When a surface Ni atom (bonded to H, 6 Al and 4 Ni, and to Si of the adsorbate; level with the adsorbate-free surface's top heavy atom) beside intact adsorbed SiH3 on clean NiAl(110) slab (coverage = 1.08/nm2) is calculated with r2SCAN on r2SCAN+rVV10 geometries, the Bader charge of Ni (ground state) is -1.27 e and the Bader charge of Ni (with the core hole, counting its charge) is -0.51 e.
When a surface Ni atom (bonded to 4 Si, and to 2 C of the adsorbate; 0.2 Å above the adsorbate-free surface's top heavy atom) beside intact adsorbed aniline on pristine (010) facet of Pnma NiSi (smallest lattice constant b) (coverage = 0.89/nm2) is calculated with r2SCAN on r2SCAN+rVV10 geometries (remark: the thin slab distorts; the surface is metastable, as it has a lower form), the Bader charge of Ni (ground state) is -0.33 e and the Bader charge of Ni (with the core hole, counting its charge) is 0.01 e.